{"formula": "gaseous Ni(SiCl3)(tmeda)Cl", "case": "tmeda: tetramethylethylenediamine", "xc": "ωB97M-V//ωB97X-D3(BJ)", "remark": "a ground state's spin is unsure", "multiplicity of the electronic ground state": 3}
{"formula": "gaseous Ni(OH)(dmamp)⁺", "case": "cation of: (1-dimethylamino-2-methyl-2-propoxo)(hydroxo)nickel", "xc": "ωB97M-V//ωB97X-D3(BJ)", "2S+1 (ground state)": 2}
{"formula": "gaseous Re(SiClF2)Cl4", "xc": "ωB97M-V//ωB97X-D3(BJ)", "multiplicity of the electronic ground state": 3}
{"formula": "gaseous CoCp(C2Me2)⁺", "case": "cation of: (2-butyne)(cyclopentadienyl)cobalt", "xc": "ωB97M-V//ωB97X-D3(BJ)", "2S+1 (ground state)": 4}
{"formula": "gaseous Ni(CH3NC(CH2)NCH3)(Me-amd)", "case": "Me-amd: N,N'-dimethylacetamidinate", "xc": "ωB97M-V//ωB97X-D3(BJ)", "multiplicity of the electronic ground state": 2}
{"formula": "gaseous CoCl2(CO)3", "xc": "ωB97M-V//ωB97X-D3(BJ)", "multiplicity of the electronic ground state": 2}
{"formula": "gaseous Re(CH3CH(CH3)O)Cl4", "xc": "ωB97M-V//ωB97X-D3(BJ)", "multiplicity of the electronic ground state": 3}
{"formula": "gaseous W(CH3O)3Cl2", "xc": "ωB97M-V//ωB97X-D3(BJ)", "multiplicity of the electronic ground state": 2}